First-principles data

ordered Li$_2$InSb$_{0.5}$As$_{0.5}$ (P4/mmm) was studied in LAK, where its theoretical band gap E$_g$ equals 0.00 eV.
Within r2SCAN, LuPtSn$_2$ (P4/mmm) is found to have a theoretical band gap E$_g$ of 0.00 eV.
VSn2S5Se (P3m1) (-1.6% uniaxial strain along [1-100]) was studied in HSEsol, where its theoretical band gap E$_g$ equals 0.00 eV.
Within HSE06@PBE, GeSi3O8 (C2/m) (+2% biaxial strain in the (100) plane, other dimensions held) is found to have a theoretical band gap E$_g$ of 5.28 eV.